Calculations on ZnTe, doped with 10^15 cm⁻³ Li, grown at 930 °C with anion share 1 with HSE (33% exact exchange) defect energies in mass action (remark: in holes, at the solubility limit) yield a log10 of the doping limit per cm³ of 19.63.
With our DFT code (r2SCAN), we obtain for a crystal of germanium grown at 900 °C with gallium impurities at a density of 10^19.25 cm⁻³ (remark: in holes, at the solubility limit) a log10 of the doping limit per cm³ of 20.94.
With VASP (PBEsol), we obtain for WS2, doped with 10^20.7 cm⁻³ Nb, grown at 900 °C with anion share 0.8 (remark: in holes, at the solubility limit) a log10 of the doping limit per cm³ of 20.81.
With VASP (PBEsol), we obtain for a crystal of SnS with sodium doping of 10^18.3 per cm³, thermally annealed at 275 °C following 400 °C growth at anion share 1 under hydrogen at 10^−2.5 bar (remark: hydrogen from H2 or its compound with the anion, whichever gives it the lower chemical potential; in holes, at the solubility limit) a log10 of the doping limit per cm³ of 20.31.